Computed values

HSE06 gives Be4ZnSe5 (I-4m2, no. 119) a computed band gap of 3.42 eV.